First-principles data

ωB97M-V/SMD//B3LYP-D4 with no outer waters gives aqueous [Ni(C2H8N2)2(H2O)2]²⁺ (octahedral, triplet, ligand bound by 4 amine N; ligand, in any protonation state: ethylenediamine) a lowest Wiberg bond order from Ni to the ligand's amine N of 0.21, a highest Wiberg bond order from Ni to the ligand's amine N of 0.22 and a nickel–water Wiberg bond order (WBO) of 0.13.